The etch step (*O)3Si(NH2) + HCl(g) → (*O)3SiCl + NH3(g) (HCl replacing NH2) on single-silanol-terminated (101) surface of α-cristobalite SiO₂ with a hydroxyl density of 4.9 nm⁻² (1.63 nm² cell) was studied in HSE06-D3(BJ)//r2SCAN+rVV10 with a CCSD(T) cluster correction (remark: not checked against measurements; a lower adsorbed state, with the proton already passed, may exist), where its pre-reaction adsorption energy (negative = favorable) equals -0.49 eV. The etch step (*Si)2(*SiH)SiH + H2O(g) → (*Si)2(*SiH)Si(OH) + H2(g) (H2O replacing H) on Si(100)-(2×1) passivated with one H per dimer atom (two per dimer) (1.18 nm² cell) was studied in HSE06-D3(BJ)//r2SCAN+rVV10 (remark: not checked against measurements), where its pre-reaction adsorption energy, negative for a bound state equals -0.22 eV, its reaction energy at infinite separation of both reactants and products equals -0.46 eV, its E(adsorbed products) − E(separated reactants) equals -0.56 eV and its energy of the desorbed gaseous product relative to its adsorbed state equals 0.09 eV. The etch step (*Si)SiF3 + HF(g) → *SiH + SiF4(g) (HF breaking the last Si-Si back bond; once the site has reacted with 2 F2) on (100)-(2×1) Si₀.₅Ge₀.₅ with one F on each dimer atom (at a site where one Si atom starts bonded to F at 1.56, F at 1.59, F at 1.60, Si at 2.34 Å, 1.22 nm² cell) was studied in ωB97M-V//r2SCAN+rVV10 (remark: not checked against measurements; one random arrangement of the alloy), where its pre-reaction adsorption energy, negative for a bound state equals -0.53 eV and its reaction energy at infinite separation of both reactants and products equals -1.32 eV.